Computed values

We ran PBE0-D3(BJ)//ωB97X-D3(BJ) on the gas-phase dissociative electron attachment e⁻ + Mo(PMe3)2 → Mo(PMe3)⁻ + PMe3 (remark: not checked against measurements) and found that its 0 K thermochemical limit for the reaction is 0.85 eV.
When the gas-phase EI fragmentation pathway GaF2 + e⁻ → GaF + F⁺ + 2e⁻ is calculated with ωB97M-V//ωB97X-D3(BJ) (remark: not checked against measurements), the 0 K thermochemical limit for the reaction is 20.25 eV.
We ran LAK on r2SCAN geometries on an O atom (neighbours Ga at 1.83 Å (which has 3 O), In at 2.14 Å (5 O), In at 2.21 Å (6 O); 2.89 Å from the defect) at an O vacancy (charge +1; the missing O was bonded to 3 Ga; nearest metals Ga at 1.9 Å, Ga at 2.1 Å, Ga at 2.3 Å, Ga at 3.3 Å and In at 3.4 Å) in In-Ga-O in the amorphous phase (In:Ga at. ratio 1:1) (remark: not checked against measurements; a learned potential made the glass; the structure isn't a minimum in HSE06; it may ionize in a larger cell; this form is never the stable one in HSE06) and found that its oxygen-17 isotropic hyperfine coupling (HFC) is -49.5 MHz, its principal ¹⁷O HFCC (smallest in magnitude) is -41.0 MHz, its ¹⁷O hyperfine tensor eigenvalue of second-largest magnitude is -41.5 MHz and its ¹⁷O hyperfine coupling Azz (largest-magnitude principal value) is -65.8 MHz.
When EtNH2 adsorbed on bare α-Al2O3(0001) (coverage 0.73 per nm², intact) is calculated with HSE06-D3//r2SCAN+rVV10, the adsorption energy E_ads (negative = exothermic) is -2.21 eV.
We ran rev-vdW-DF2 on CHCHCHCHCHO adsorbed on the Ni(111) surface and found that its shortest C-Ni distance (adsorbate C, surface Ni) is 1.93 Å, its shortest O-Ni distance (adsorbate O, surface Ni) is 2.01 Å, its largest C-C bond length inside the adsorbate is 1.47 Å and its C–O bond length in the adsorbate is 1.34 Å.
When LuRu (Pm-3m) (r2SCAN structure) is calculated with DFT-PBEsol, the Sharvin conductance per unit area through the (001) plane is 1.06 ×10¹⁵ S/m², the Sharvin conductance per unit area through the (110) plane is 1.16 ×10¹⁵ S/m² and the Sharvin conductance per unit area through the (111) plane is 1.18 ×10¹⁵ S/m².
When the reaction [C4H3N]H* + HfCp(NMe2)3 → [C4H3N]Hf(C5H5)(NMe2)2* + HNMe2 (HfCp(NMe2)3 = (cyclopentadienyl)tris(dimethylamido)hafnium) at a full inhibitor layer of pyrrole (bound by pyrrole → C4H4N* + ½ H2; 4.7 per nm²) on bare W(110) (1.48 nm² cell, gas at 10 Pa) is calculated with transition-state theory on optB88-vdW//r2SCAN+rVV10 (remark: not checked against measurements; an unconfirmed saddle; with estimated vibrations), the Arrhenius activation energy for reaction from the adsorbed state (250 °C) is 1.29 eV, the base-10 logarithm of the unimolecular rate constant from the adsorbed state in s⁻¹ at 250 °C is -4.2, the base-10 logarithm of the reverse rate coefficient in s⁻¹ at 250 °C is 10.5 and the log10 γ (γ = reaction probability per collision) at 250 °C is -12.2.
We ran optB86b-vdW on r2SCAN geometries on a Li_Si center in tungsten silicide (WSi2) (I4/mmm) (rich limits set by the pure elements or spontaneous vacancies, ignoring other compounds) (remark: not checked against measurements; may not be converged with the cell's size) and found that its Li impurity formation energy in the W-rich limit, referenced to bulk Li is 0.17 eV and its Li impurity formation energy in the Si-rich limit, referenced to bulk Li is 0.63 eV.
We ran rev-vdW-DF2//r2SCAN+rVV10 on the reaction HI(g) → I(surface) + 1/2 H2(g) on I/Al(111) with 1.2 I atoms nm⁻² adsorbed on the originally clean surface (0.83 nm² cell) (remark: r2SCAN+rVV10 missed its lab check) and found that its coverage-averaged reaction energy, 0 → this coverage is -1.38 eV.
When β-phase Ga2O3 (C2/m) at a doping level of 3.2×10²¹ cm⁻³ (Ti substituting for 8.33% of the Ga atoms) (periodic array of neutral dopants, site beside 6 O, at the undoped r2SCAN lattice, no spin-orbit coupling) is calculated with HSE06 on r2SCAN geometries (remark: not checked against measurements), the theoretical mean in-gap impurity-band position ⟨EIB⟩ − E_VBM (majority spin) is 2.99 eV, the theoretical lowest energy of the dopant-induced majority-spin band in the gap, referenced to the top of the valence band is 2.89 eV, the theoretical height of the majority-spin in-gap dopant band top above the VB edge is 3.05 eV, the electron filling of the in-gap majority-spin dopant band is 100 %, the Ti contribution to the majority-spin impurity band in the band gap is 88 % and the weight on the first coordination shell of Ti of the majority-spin impurity band (IB) within the bandgap is 6 %.
We ran HISS on self-trapped holes (a peroxide at charge +2) in amorphous In-Ga-Zn oxide (In:Ga:Zn = 1:3:2) (on atoms within a few Å of an O site at the top of the valence band, originally bonded to Zn at 1.89 Å, Zn at 1.98 Å, In at 2.04 Å) (remark: a learned potential made the glass; not checked against measurements, and a related check on crystals missed; a single hole may be bound too weakly; one site in one model) and found that its (2+/+) charge transition level below the CBM is 2.34 eV, its (+/0) charge transition level below the CBM is 2.18 eV, its (2+/+) charge transition level above the VBM is 1.34 eV and its (+/0) charge transition level above the VBM is 1.50 eV.
When an In atom (neighbours O at 2.16, 2.20, 2.22, 2.23 and 2.23 Å; H at 1.90 Å; nearest metal In at 3.19 Å; 1.9 Å from the defect) at an O vacancy holding two H (charge 0; as two H on metals; the missing O was bonded to 4 In; nearest metals In at 2.1 Å, In at 2.1 Å, In at 2.3 Å, In at 2.5 Å and In at 3.5 Å) in In-Zn-O in the amorphous phase (In:Zn at. ratio 1:1) is calculated with HSE06 on r2SCAN geometries (remark: such values missed their lab check, which had only other elements; a learned potential made the glass; includes a lasting rearrangement of the glass), the quadrupole coupling constant C_Q of ¹¹⁵In is 108 MHz and the ηQ is 0.38.
When Mg at the coincidence interface of Mo(110) with Ru(0001) (one solute atom per 1.05 nm², matched at 15:16 surface cells, rotated by 24.7°, Ru strained by 3% and 0.9%) is calculated with DFT-PBEsol (remark: the same calculation in r2SCAN missed its lab check; an idealized interface, with no sites tried inside the Ru), the Rice-Wang change in work of separation per solute atom, solute on the Ru fracture surface (negative if embrittling) is -1.32 eV.
When the gas-phase dissociative electron attachment e⁻ + cyclohexene → C6H9 (SMILES [CH]1C=CCCC1) + H⁻ is calculated with ωB97M-V//ωB97X-D3(BJ) (remark: not checked against measurements), the 0 K thermochemical limit for the reaction is 2.77 eV.
When the aqueous equilibrium [NbO(OH)4(H2O)]⁻ + H4SiO4 ⇌ [NbO(H3SiO4)(OH)3(H2O)]⁻ + H2O (ligand, in any protonation state: silicate) is calculated with ωB97M-V/SMD//B3LYP-D4 with no outer waters (remark: not checked against measurements, and ωB97M-V/SMD's mean absolute error on binding constants is 8.1 log units), the log10 equilibrium constant (25 °C) is 4.4 and the ΔG°_rxn(25 °C) is -25.1 kJ mol⁻¹.
When a Cl atom (bonded to Si of the surface) of reacted SiH2Cl2 (split into ClH2Si (on Si) and Cl (on Si)) on bare Si(100), with buckled dimers (p(2×2)) (coverage 0.85 per nm²) is calculated with HSE06 ΔSCF on r2SCAN+rVV10 geometries (remark: not checked against measurements; other products may be lower), the ΔBE(Cl 2p3/2) vs. Cl bonded to Si in SiH2Cl2(g) is -2.43 eV.